1. VMoN₂ [#156]: AM05 theoretical energy band gap 0.0 eV